Simulation summary

With r2SCAN, we obtain for Mn₂Co₃Ge(101̄0) surface (P3̄m1) (thickness t = 10.4 Å) a work function φ of 4.4 eV.